Simulation summary

At the DFT-HSE06 level, an O vacancy with added F near the interface of monoclinic HfO2(001) on amorphous SiO2 (5.9 Å inside the m-HfO2 layer, measured from interface 1) (remark: one site in one model; this method missed its lab check) shows a Fermi level above the monoclinic HfO2 VBM at which charge states +1 and 0 have equal formation energy of 5.45 eV and a Fermi level above the monoclinic HfO2 VBM at which charge states 0 and -1 have equal formation energy of 5.56 eV.